CaInLiS3 (C2/m)
functional: r2SCAN
remark: doubtful: two programs disagree under PBEsol
orientationally averaged effective hole mass (harmonic average): 0.921 m0